{"formula": "monoclinic HfO2", "sg": "P2_1/c", "case": "Li-Ba pair (Li_i–Ba_Hf)", "xc": "DFT-HSE06", "binding energy Eb for Fermi energy at mid-gap (isolated defects minus complex) [eV]": 0.72}